First-principles data

Calculations on Fe6Sn3SiGe2 [P3m1] with PET-OMat-S (machine-learned potential) yield a volume of 16.0 Å³/atom. With PBE, we obtain for trigonal PtSeTe [P-3m1] a volume of 23.4 Å³/atom. With MACE-MPA-0 (machine-learned potential), we obtain for rhombohedral IrAl [R-3m] a volume of 13.6 Å³/atom. Calculations on monoclinic GaNbSi2 [P2_1] with PBEsol yield a volume of 15.0 Å³/atom. Calculations on monoclinic GeC3Si4O16 [C2] with r2SCAN yield a volume of 11.1 Å³/atom. Calculations on BiSb5Te9 [Cm] with MACE-MPA-0+D3(BJ) (machine-learned potential) yield a volume of 32.0 Å³/atom. Calculations on hexagonal Zr6FeS2 [P-62m] with r2SCAN yield a volume of 18.3 Å³/atom. Calculations on rhombohedral CdGe3S4 [R3m] with PBEsol yield a volume of 19.6 Å³/atom.